| Compound | Symmetry | Functional | V/N [Å^3/atom] |
|---|---|---|---|
| gallium titanium fluoride GaTiF5 | C2/c | r²SCAN+U | 15.5 |
| calcium platinum silicide Ca3Pt7Si2 | R-3m | r²SCAN | 18.0 |
| Y2Co2Cu intermetallic | C2/c | r²SCAN | 18.0 |
| cesium lithium lutetium arsenide Cs2LiLuAs2 | Ibam | r²SCAN+rVV10 | 32.1 |
| calcium cobalt hydride CaCoH4 | Cmcm | r²SCAN | 8.4 |
| NbCrPt2 intermetallic | P4/mmm | r²SCAN | 15.2 |
| lithium thallium vanadium bromide LiTl2VBr6 | P-1 | r²SCAN+U+rVV10 | 28.2 |
| Sc3Ni4As4 | Immm | r²SCAN | 14.8 |